{"compound": "LiBaF3", "space_group": "Pm-3m", "system": "+3% shear strain between [110] and [001]", "method": "MS2", "strain energy Es [meV/atom]": 1.100, "τ_shear [GPa]": 1.536}
{"compound": "HfSnO4", "space_group": "Cmmm", "system": "+3% biaxial strain in the (001) plane", "method": "PBEsol", "strain energy Es [meV/atom]": 21.53, "average in-plane stress (σxx + σyy)/2 (tensile > 0) [GPa]": 8.788}
{"compound": "NbW2CN2", "space_group": "Cm", "system": "-0.75% biaxial strain in the (001) plane", "method": "PET-MAD-S 1.6 (machine-learned potential)", "strain energy Es [meV/atom]": 2.056, "average in-plane stress (σxx + σyy)/2 (tensile > 0) [GPa]": -4.115}
{"compound": "Ga3ScO6", "space_group": "Cm, monoclinic", "system": "+3% biaxial strain in the (001) plane", "method": "r2SCAN", "strain energy Es [meV/atom]": 10.19, "average in-plane stress (σxx + σyy)/2 (tensile > 0) [GPa]": 5.587}
{"compound": "SnTiBa2O6", "space_group": "P4/mmm, tetragonal", "system": "+1.5% uniaxial strain along [100], other dimensions held", "method": "rigid-ion Morse (force field)", "strain energy Es [meV/atom]": 2.207, "longitudinal stress in uniaxial tension (+) or compression (−) [GPa]": 3.422}
{"compound": "CuCo2S4", "space_group": "Fd-3m", "system": "+1.6% biaxial strain in the (001) plane, other dimensions held", "method": "PBE", "remark": "doubtful", "strain energy Es [meV/atom]": 6.014}
{"compound": "ScSi2NbO8", "space_group": "I-4m2", "system": "+3.6% biaxial strain in the (001) plane", "method": "MACE-MPA-0 (machine-learned potential)", "strain energy Es [meV/atom]": 23.79, "average in-plane stress (σxx + σyy)/2 (tensile > 0) [GPa]": 8.782}
{"compound": "ZnSiO3 (zinc metasilicate)", "space_group": "R32, rhombohedral", "system": "+2.4% uniaxial strain along [0001]", "method": "rigid-ion Morse (force field)", "strain energy Es [meV/atom]": 6.818, "longitudinal stress in uniaxial tension (+) or compression (−) [GPa]": 10.14}
{"compound": "ordered CdS0.5Se0.5", "space_group": "P3m1, trigonal", "system": "+1.6% biaxial strain in the (10-10) plane", "method": "PET-OMat-S (machine-learned potential)", "strain energy Es [meV/atom]": 3.149, "average in-plane stress (σxx + σyy)/2 (tensile > 0) [GPa]": 1.123}
{"compound": "zinc-blende CdS", "space_group": "F-43m", "system": "+1.5% uniaxial strain along [111], other dimensions held", "method": "Stillinger-Weber (force field)", "strain energy Es [meV/atom]": 2.114, "longitudinal stress in uniaxial tension (+) or compression (−) [GPa]": 1.805}
{"compound": "Zr3GeO8", "space_group": "I-42m, tetragonal", "system": "+2.4% biaxial strain in the (001) plane, other dimensions held", "method": "rigid-ion Morse (force field)", "strain energy Es [meV/atom]": 24.72, "average in-plane stress (σxx + σyy)/2 (tensile > 0) [GPa]": 14.05}
{"compound": "Ta2O5 (tantalum pentoxide)", "space_group": "Cmmm, orthorhombic", "system": "+1.6% biaxial strain in the (001) plane", "method": "MACE-MPA-0+D3(BJ) (machine-learned potential)", "strain energy Es [meV/atom]": 11.22, "average in-plane stress (σxx + σyy)/2 (tensile > 0) [GPa]": 7.716}
{"compound": "SrRuO3", "space_group": "I4/mcm", "system": "+1.5% biaxial strain in the (110) plane, other dimensions held", "method": "r2SCAN", "remark": "doubtful", "strain energy Es [meV/atom]": 7.093}
{"compound": "Al5Cu2Ni2Ir", "space_group": "Cm, monoclinic", "system": "-1% biaxial strain in the (001) plane", "method": "PET-OMat-S (machine-learned potential)", "strain energy Es [meV/atom]": 2.332, "average in-plane stress (σxx + σyy)/2 (tensile > 0) [GPa]": -2.693}
{"compound": "ordered Ta0.5Nb0.5Ru", "space_group": "P4/mmm, tetragonal", "system": "+1.6% biaxial strain in the (001) plane, other dimensions held", "method": "PBEsol", "remark": "doubtful", "strain energy Es [meV/atom]": 12.66}
{"compound": "VBC", "space_group": "P-6m2, hexagonal", "system": "-1.2% biaxial strain in the (11-20) plane", "method": "MACE-MPA-0 (machine-learned potential)", "strain energy Es [meV/atom]": 3.815, "average in-plane stress (σxx + σyy)/2 (tensile > 0) [GPa]": -6.918}
{"compound": "rock salt titanium nitride", "system": "+3% biaxial strain in the (110) plane, other dimensions held", "method": "PET-OMAD-S (machine-learned potential)", "strain energy Es [meV/atom]": 31.93, "average in-plane stress (σxx + σyy)/2 (tensile > 0) [GPa]": 16.54}
{"compound": "AgAl", "space_group": "P-6m2", "system": "+2.4% biaxial strain in the (0001) plane, other dimensions held", "method": "EAM (force field)", "remark": "doubtful: it relaxed to a cell whose proportions differ from the given one's by over 8%", "strain energy Es [meV/atom]": 13.65, "average in-plane stress (σxx + σyy)/2 (tensile > 0) [GPa]": 4.780}
{"compound": "BaCaTi2O6", "space_group": "I-42m", "system": "+3.6% biaxial strain in the (100) plane", "method": "rigid-ion Morse (force field)", "remark": "doubtful", "strain energy Es [meV/atom]": 32.10, "average in-plane stress (σxx + σyy)/2 (tensile > 0) [GPa]": 11.11}
{"compound": "TiGeO4", "space_group": "Pmmm, orthorhombic", "system": "-2% uniaxial strain along [100]", "method": "PET-MAD-S 1.6 (machine-learned potential)", "strain energy Es [meV/atom]": 5.351, "longitudinal stress in uniaxial tension (+) or compression (−) [GPa]": -8.822}
{"compound": "ordered Sc0.5Al0.5N", "space_group": "P4/mmm, tetragonal", "system": "+1.5% shear strain between [100] and [001]", "method": "SevenNet-0 (machine-learned potential)", "strain energy Es [meV/atom]": 1.071, "τ_shear [GPa]": 2.261}
{"compound": "Ru6LaDyC4", "space_group": "P6/mmm, hexagonal", "system": "+2.4% biaxial strain in the (11-20) plane", "method": "PET-OMat-S (machine-learned potential)", "strain energy Es [meV/atom]": 21.69, "average in-plane stress (σxx + σyy)/2 (tensile > 0) [GPa]": 10.76}
{"compound": "CuI (copper(I) iodide)", "system": "isolated sheet, -3% uniaxial strain in its plane, at right angles to a shortest lattice vector", "method": "PBE", "strain energy Es [meV/atom]": 3.684, "in-plane uniaxial stress (+ tensile, − compressive) [N/m]": -1.002}
{"compound": "Ge3N4", "space_group": "P31c", "system": "-0.8% biaxial strain in the (0001) plane", "method": "PET-OMAD-S (machine-learned potential)", "strain energy Es [meV/atom]": 1.705, "average in-plane stress (σxx + σyy)/2 (tensile > 0) [GPa]": -2.755}
{"compound": "ordered Hf0.4Zr0.6O2", "space_group": "R-3m, rhombohedral", "system": "-1% uniaxial strain along [0001]", "method": "PET-MAD-S 1.6 (machine-learned potential)", "strain energy Es [meV/atom]": 0.778, "longitudinal stress in uniaxial tension (+) or compression (−) [GPa]": -2.263}
{"compound": "L12 Pd3Fe", "system": "+1.6% biaxial strain in the (110) plane", "method": "MACE-MPA-0 (machine-learned potential)", "strain energy Es [meV/atom]": 7.552, "average in-plane stress (σxx + σyy)/2 (tensile > 0) [GPa]": 5.001}
{"compound": "ordered TiPtGe0.5Si0.5", "space_group": "Pmn21, orthorhombic", "system": "+0.5% uniaxial strain along [010]", "method": "r2SCAN", "strain energy Es [meV/atom]": 0.181, "longitudinal stress in uniaxial tension (+) or compression (−) [GPa]": 0.926}
{"compound": "moschelite (HgI)", "space_group": "I4/mmm", "system": "-0.75% uniaxial strain along [100]", "method": "BLYP+D3(BJ)", "strain energy Es [meV/atom]": 0.092, "longitudinal stress in uniaxial tension (+) or compression (−) [GPa]": -0.137}
{"compound": "RbSO2F", "space_group": "P21/m", "system": "+2% biaxial strain in the (001) plane", "method": "SevenNet-0 (machine-learned potential)", "strain energy Es [meV/atom]": 1.480, "average in-plane stress (σxx + σyy)/2 (tensile > 0) [GPa]": 0.551}
{"compound": "NaVO2", "space_group": "C2/m", "system": "+1% biaxial strain in the (001) plane", "method": "SevenNet-0 (machine-learned potential)", "strain energy Es [meV/atom]": 1.594, "average in-plane stress (σxx + σyy)/2 (tensile > 0) [GPa]": 2.275}
{"compound": "NiCoRu", "space_group": "P3m1, trigonal", "system": "+1% biaxial strain in the (0001) plane", "method": "PET-OMat-S (machine-learned potential)", "strain energy Es [meV/atom]": 3.529, "average in-plane stress (σxx + σyy)/2 (tensile > 0) [GPa]": 4.580}
{"compound": "K4Cl3Br", "space_group": "Pmmm", "system": "+2.4% biaxial strain in the (010) plane, other dimensions held", "method": "PET-MAD-S 1.6 (machine-learned potential)", "strain energy Es [meV/atom]": 4.406, "average in-plane stress (σxx + σyy)/2 (tensile > 0) [GPa]": 0.980}